First-principles data

Cr5Ru3 (P4/mmm); DFT-r2SCAN; average DOS within approximately ±0.2 eV of the Fermi level: 1.254 states/eV per atom